Calculated properties

Calculations on a surface Si atom (bonded to H and 3 Si; 0.9 Å below the adsorbate-free surface's top heavy atom) beside reacted SOCl2 (split into ClOS (on Si) and Cl (on Si)) on Si(111), with one H on each top Si atom (coverage 0.87 per nm²) with HSE06 ΔSCF on r2SCAN+rVV10 geometries (remark: its lab check passed, but had no case like this; other products may be lower) yield a core-level Si 2p3/2 binding energy (from the vacuum level of the adsorbate-free surface, calibrated to one measured line) of 104.15 eV and a core-level Si 2p3/2 binding-energy shift (relative to the substrate's own line) of 0.09 eV.